First-principles data

Q: What does PBE+D3 give for GeSi5N8 (Pm) (+3% uniaxial strain along [010])?
A: The theoretical band gap is 3.38 eV.

Task: estimate the PBEsol result for 4H-Cu (P63/mmc) (remark: doubtful).
Answer: mean Fermi velocity 10.36 10⁵ m/s

Task: estimate the rev-vdW-DF2 result for MoSeTe (P3m1).
Answer: theoretical band gap 0.18 eV

Task: estimate the SCAN result for CoFeMn₂ (P4/mmm) (+1% uniaxial strain along [001]) (remark: doubtful: it includes the strain energy of another functional's geometry).
Answer: energy relative to the unstrained cell -0.869 meV/atom

Task: estimate the MACE-MPA-0 (machine-learned potential) result for La₂Ag₂Si₃O₁₀ (I4/mmm) (remark: without LO-TO splitting).
Answer: top optical phonon 903 cm⁻¹

Task: estimate the PBEsol result for ordered Ge₀.₂Si₀.₈C (I4̄) (-2% uniaxial strain along [110]).
Answer: mean electron mass 0.30 electron masses

Q: What does PET-OMat-S (machine-learned potential) give for CuScK₂I₆ (Fm3̄m)?
A: The volume is 38.6 Å³ per atom.

Task: estimate the PBE result for Ag₂TaTi (P2/m).
Answer: volume 17.5 Å³ per atom

Task: estimate the PBE result for ZnMnS₂ (Cm) (-0.5% biaxial strain in the (001) plane).
Answer: longest distance from Mn to its first shell of neighbours 2.410 Å and strain normal to the (001) plane 0.376 %

Q: What does RPBE give for Nb2W3C2N3 (P-6m2) (+2% biaxial strain in the (0001) plane)?
A: The theoretical band gap is 0.00 eV.

Q: What does vdW-DF give for ordered NiS₀.₅Se₀.₅ (R3̄m)?
A: The density of states within about 0.2 eV of the Fermi level is 0.808 states/eV per atom, the mean Fermi velocity is 3.969 10⁵ m/s, the shear modulus (Hill average) is 39.94 GPa, the Young's modulus (Hill average) is 106.7 GPa, the elastic constant C11 is 157.0 GPa and the elastic constant C12 is 82.21 GPa.

Q: What does PET-MAD-S 1.6 (machine-learned potential) give for cubic hafnium oxide?
A: The bulk modulus is 269 GPa.
As measured, HfO2 (PbCl2 type, Pnma) has a bulk modulus of 340 GPa.

Task: estimate the PET-OMAD-S (machine-learned potential) result for GaAl2As2P (Cm) (+3.6% uniaxial strain along [100], other dimensions held).
Answer: energy relative to the unstrained cell 11.64 meV/atom and uniaxial stress, positive in tension 4.614 GPa

Task: estimate the MACE-MPA-0 (machine-learned potential) result for Ta3Al3C5 (P63/mmc) (at 5 GPa).
Answer: volume 11.0 Å³ per atom

Q: What does HSE06@PBE give for rocksalt lithium hydride (-1% biaxial strain in the (001) plane)?
A: The theoretical band gap is 3.81 eV.

Task: estimate the PBE0@PBE result for Mg4SnSiO8 (F-43m) (+3% biaxial strain in the (001) plane, other dimensions held).
Answer: theoretical smallest direct gap 5.060 eV